Simulation summary

Formula, Space group, Case, Functional, Remark, Result, measured
Sr2SnTe3, P-3m1, on the lattice of Ca2SnTe3, GW (G₀W₀@r2SCAN), -, theoretical energy band gap 2.02 eV, -
Zn6Ba5, P-6m2, -, SCAN+rVV10, -, formation enthalpy -0.18 eV atom⁻¹, -
scheelite-type BaMoO4, I41/a, +3% biaxial strain in the (001) plane, DFT-r2SCAN, -, theoretical direct band gap 4.403 eV, "unstrained BaMoO4 (scheelite, I41/a): optical gap 4.47 eV (powder, ball-milled 30 min at 850 rpm, crystallite size 27 nm, UV-Vis absorption)"
C9H8BrNS, P-1, -, r2SCAN+D3(BJ), doubtful: the cell's symmetry or starting geometry may have kept it from a lower structure, atomic volume 11.5 Å3/atom, -